DFT results

r2SCAN+rVV10 predicts that a film of thorium oxysulfide (001) (P4/nmm) on cadmium chloride (0001) (R-3m) has a work of separation per unit area of 0.21 J/m^2, a d_min (film–substrate) of 3.47 Å and an interfacial dipole energy of 0.21 eV.

r2SCAN+rVV10 gives I4/m Ti5Te4(100) on Fm-3m ZrO2(110) (remark: this method failed a lab check: work of separation) a work of separation per unit area of 0.75 J/m^2.

r2SCAN gives a crystalline Nb3TaN4 gate electrode on a-Al2O3, with 4.5 O/nm² at the interface (remark: a learned potential made the glass) a work function Φ of the detached electrode of 5.953 eV.

r2SCAN+rVV10 gives an aluminum arsenide (110) (F-43m)/InGaP2(100) (P-4m2) [zincblende (110)] junction, lattice match 3 (remark: this method missed its lab check) a hole barrier from AlAs into InGaP2 of -0.22 eV and an electron barrier from InGaP2 into AlAs of 0.07 eV.

dielectric-dependent PBE0 predicts that amorphous Si0.8Pr0.2O1.9 on GaN (remark: a learned potential made the glass; 4f levels left out) has a calculated forbidden gap width of the dielectric of 8.071 eV.

r2SCAN+rVV10 with HSE06 band edges predicts that platinum silicide (101) (Pnma)/Ba2NF(0001) (R-3m) (remark: this method failed a lab check: a barrier's change between two metals on one substrate) has a Schottky barrier Φn of 1.36 eV and a Schottky barrier Φp of 0.48 eV.

HSE06 predicts that a Si3Ge(112) (P-4m2) [diamond structure (110)]/magnesium germanium phosphide (110) (I-42d) junction (remark: not checked against measurements) has a hole barrier from Si3Ge into MgGeP2 of 1.01 eV and an electron barrier from MgGeP2 into Si3Ge of -0.24 eV.

r2SCAN+rVV10 gives I-42d MgGeP2(110) on I-42d AgGaSe2(110), fit 2 a work of separation per unit interface area of 0.88 J/m^2, a closest approach of atoms across the junction of 2.28 Å and a dipole at the interface of -0.10 eV.

dielectric-dependent PBE0 predicts that the silicon/a-La0.6Ga0.4O1.5 interface (remark: a learned potential made the glass; this method failed its lab check) has a calculated forbidden gap width of the dielectric of 5.359 eV.

HSE06 predicts that the C54-TiSi2(111) ∥ Si(001) interface (remark: an idealized interface; the same calculation in r2SCAN failed its lab check) has a ΦBn of 0.49 eV and a p-type Schottky barrier height of 0.66 eV.

r2SCAN+rVV10 gives Mo(110) on In2O3(01−12) (corundum structure) (remark: the interface didn't stay intact) an equilibrium interface separation deq of 1.25 Å.

r2SCAN+rVV10 with dielectric-dependent hybrid r2SCAN band edges gives F-43m InSb(100) on F-43m CdTe(100), fit 2 a hole barrier from InSb into CdTe of 0.63 eV. In experiments on the interface of InSb with CdTe, the valence band offset is 0.87 eV (in size, (100) face, room temperature deposit, not ordered, abrupt interface, soft X-ray photoemission).